Calculations on the gallium–silver neutral-atom pair in isolation (lowest electronic state found, relative to the separated-atom limit) with scalar-relativistic CCSD(T) (remark: not checked against measurements) yield a pair interaction energy at an interatomic distance of 2.2 Å of -1.643 eV.
Calculations on the tellurium–iodine neutral-atom pair in isolation (lowest electronic state found, relative to the separated-atom limit) with scalar-relativistic MP2 (remark: not checked against measurements) yield a pair interaction energy at an interatomic distance of 0.8 Å of 795.4 eV, a pair interaction energy at an interatomic distance of 0.9 Å of 507.4 eV, a pair interaction energy at an interatomic distance of 1 Å of 325.8 eV, a pair interaction energy at an interatomic distance of 1.1 Å of 213.4 eV, a pair interaction energy at an interatomic distance of 1.2 Å of 143.2 eV and a pair interaction energy at an interatomic distance of 1.3 Å of 97.75 eV.
With scalar-relativistic Hartree-Fock, we obtain for the lithium–zirconium neutral-atom pair in isolation (lowest electronic state found, relative to the separated-atom limit) (remark: not checked against measurements) a pair interaction energy at an interatomic distance of 0.1 Å of 8296.1 eV, a pair interaction energy at an interatomic distance of 0.125 Å of 5738.9 eV, a pair interaction energy at an interatomic distance of 0.15 Å of 4152.4 eV, a pair interaction energy at an interatomic distance of 0.2 Å of 2409.1 eV, a pair interaction energy at an interatomic distance of 0.25 Å of 1557.2 eV and a pair interaction energy at an interatomic distance of 0.3 Å of 1080.4 eV.
Calculations on an isolated pair of neutral Cl and Br atoms (lowest electronic state found, relative to the separate atoms) with scalar-relativistic PBE0 (remark: not checked against measurements) yield a pair interaction energy at an interatomic distance of 1.8 Å of -0.666 eV and a pair interaction energy at an interatomic distance of 2 Å of -2.226 eV.